Calculated properties

Rb2NaMnF6 (I4/mmm), (100) surface, 11.7 Å film by r2SCAN → total magnetic moment per atom 0.40 μB per atom